First-principles data

Compound	Space group	Functional	B0 [GPa]
RbSr2GdSn12O16	P3	DFT (r2SCAN)	32
trigonal Li4SrSi2S2	P-3m1, No. 164	DFT (r2SCAN)	47
triclinic silver vanadium tungsten oxide AgVWO6	P-1, No. 2	DFT (r2SCAN)	79
tetragonal SrZn4 intermetallic	I4/mmm, No. 139	DFT (r2SCAN)	55
Pt5Au4	I4/mmm	DFT (r2SCAN)	214
trigonal aluminum zirconium telluride AlZrTe2	P-3m1, No. 164	DFT (r2SCAN)	32
monoclinic ordered Hf0.5Zr0.5NI0.5Br0.5	P2_1/m, No. 11	DFT (r2SCAN)	35
tetragonal hafnium silicide Hf18Si19	P-4m2, No. 115	DFT (r2SCAN)	157
orthorhombic FeCo3Pt2 intermetallic	Cmmm, No. 65	DFT (r2SCAN)	205
TiAs	P63/mmc	DFT (r2SCAN)	120
tetragonal bismuth cobalt oxide Bi2CoO4	P-42_1c, No. 114	r2SCAN+U	53
Co3O4(OH)2	Pnma	r2SCAN+U	167